Computed values

K2CdNp3O12 [C2/m]
functional: r²SCAN
E_f: -2.51 eV per atom

Cu3ZnFe4O12 [Im-3]
functional: r2SCAN+U
E_f: -1.11 eV per atom

C1 Sc15 Si9 [P6_3mc]
functional: r²SCAN
E_f: -0.83 eV per atom

Si1 Te5 Zr4 [C2/m]
functional: r2SCAN+rVV10
E_f: -1.01 eV per atom